Simulation summary

HSE06 on r2SCAN geometries predicts that an In atom (bonded to 6 O at 2.05 to 2.45 Å) in amorphous InGaZnO_x (In/Ga/Zn molar ratio 2/1/1) (no defects, quench #3) (remark: such values missed their lab check, which had only other elements; a learned potential made the glass) has a ¹¹⁵In nuclear quadrupole coupling constant (C_Q) of 332 MHz.
LAK on r2SCAN geometries gives an In atom (bonded to 5 O; 3.69 Å from the defect) at interstitial H (charge -1; as H on metal; nearest metals In at 1.8 Å, In at 2.0 Å, In at 2.2 Å, In at 3.0 Å and In at 3.4 Å) in non-crystalline In2O3 (remark: such values missed their lab check, which had only other elements; a learned potential made the glass; usually not the lowest form at this charge; includes a lasting rearrangement of the glass) a ¹¹⁵In nuclear quadrupole coupling constant (C_Q) of -129 MHz.
r2SCAN with semicore states gives an In atom (bonded to 6 O at 2.13 to 2.35 Å) in a-InGaZnO4 model prepared by cooling at 270 K/ps (no defects, quench #5) (remark: such values missed their lab check, which had only other elements; a learned potential made the glass; the sign means little, as η is near 1) a ¹¹⁵In nuclear quadrupole coupling constant (C_Q) of 111 MHz.
r2SCAN with semicore states predicts that an In atom (bonded to 6 O at 2.14 to 2.38 Å) in amorphous InGaZnO_x (In/Ga/Zn molar ratio 3/1/2) (no defects, quench #7) (remark: such values missed their lab check, which had only other elements; a learned potential made the glass) has a ¹¹⁵In nuclear quadrupole coupling constant (C_Q) of -143 MHz.
LAK on r2SCAN geometries predicts that an In atom (bonded to 5 O at 2.06 to 2.17 Å) in amorphous InGaZnO_x (In/Ga/Zn molar ratio 10/1/1) (no defects, quench #1) (remark: such values missed their lab check, which had only other elements; a learned potential made the glass) has a ¹¹⁵In nuclear quadrupole coupling constant (C_Q) of -148 MHz.
HSE06 on r2SCAN geometries predicts that an In atom (bonded to 4 O; 3.79 Å from the defect) at interstitial H (charge +1; as a hydroxyl; nearest metals In at 2.6 Å, In at 2.6 Å, In at 3.0 Å, Ga at 3.2 Å and In at 3.8 Å) in amorphous In-Ga-Zn oxide (In:Ga:Zn = 3:1:1) (remark: such values missed their lab check, which had only other elements; a learned potential made the glass) has a ¹¹⁵In nuclear quadrupole coupling constant (C_Q) of 213 MHz.
r²SCAN gives an In atom (with a share of the trapped electrons; neighbours O at 2.10, 2.20, 2.30 and 2.40 Å; nearest metal Zn at 2.68 Å; 4.08 Å from the defect) at interstitial H (charge -1; as a hydroxyl; nearest metals Ga at 2.4 Å, Zn at 2.5 Å, Zn at 2.6 Å, Ga at 2.8 Å and Ga at 3.0 Å) in amorphous InGaZnO_x (In/Ga/Zn molar ratio 1/1/4) (remark: such values missed their lab check, which had only other elements; a learned potential made the glass; it may ionize in a larger cell; metals trap two of the electrons, and in HSE06 such forms are almost never as stable as charge +1) a ¹¹⁵In nuclear quadrupole coupling constant (C_Q) of -232 MHz and an EFG tensor asymmetry of 0.36.
HSE06 on r2SCAN geometries predicts that an In atom (bonded to 6 O; to 5 O without the defect; 3.22 Å from the defect) at an O vacancy holding one H (charge +1; as H on metal; the missing O was bonded to 1 In and 2 Ga; nearest metals Ga at 1.7 Å, In at 2.2 Å, Ga at 2.8 Å, In at 3.4 Å and Ga at 3.6 Å) in amorphous In-Ga oxide (In:Ga = 1:1) (remark: such values missed their lab check, which had only other elements; a learned potential made the glass; includes a lasting rearrangement of the glass) has a ¹¹⁵In nuclear quadrupole coupling constant (C_Q) of 265 MHz.